According to B3LYP-D4/C-PCM, the second transition state in the aqueous oxidation of the Ge-Si bond of Ge(SiH3)3-SiH3 (a cluster model of SiGe) by H2O2 with HF (3 further explicit waters, etchant at 1 mol/L, its parts already together, multistep oxidation; at this point: Ge-O forms, Ge-Si breaks, O-O breaks and 2 H transfers) has a Ge-Si distance (bond to the leaving group) of 2.513 Å, a magnitude of the imaginary frequency of 471 cm-1, a Ge-O distance (forming bond) of 2.656 Å and an angle between the forming bond and the bond to the leaving group of 41 degrees.
According to B3LYP-D4/C-PCM, the second transition state in the aqueous oxidation of the Ge-Si bond of Ge(OH)-Si at a corner of a ten-atom cage cut from silicon and capped with H, as on a (111) face, with Si elsewhere (a cluster model of SiGe) by peracetic acid (3 further explicit waters, etchant at 1 mol/L, multistep oxidation; at this point: Ge-O forms, Ge-Si breaks and O-O breaks) has a Ge-Si distance (bond to the leaving group) of 2.498 Å, a magnitude of the imaginary frequency of 436 cm-1, a Ge-O distance (forming bond) of 2.628 Å and an angle between the forming bond and the bond to the leaving group of 41 degrees.